Simulation summary

tetragonal WCo₂Ni(100) surface (space group I4̄m2), 5.3 Å slab
functional: PBEsol
density of states within about 0.2 eV of the Fermi level: 1.322 states/eV per atom
spin polarisation near the Fermi level: -32.28 %
largest spin moment on one atom: 1.369 μB

tetragonal TiNi₃Al₄(100) surface (space group I4/mmm), 5.8 Å slab
functional: SevenNet-0 (machine-learned potential)
surface energy: 1.40 J/m2